compound; case; method; remark; (-1/-2) charge transition level above the VBM of amorphous InGa3Zn2O8 [eV]
interstitial O atom in the vicinity of the a-HfO2/a-InGa3Zn2O8 interface; a-InGa3Zn2O8, 0.2 Å from interface 1, neighbours 1 Hf + 1 O + 1 Zn at q = 0, 1 Hf + 1 In + 1 Zn at q = -2; TASK; "one site in one model; a metastable level in HSE06; the glass itself may hold the carrier; includes a wider rearrangement of the stack; the defect moves or rebonds away from this site; not converged with the cell's size; its depth differs with its charge; the same calculation in HSE06 missed its lab check"; 0.51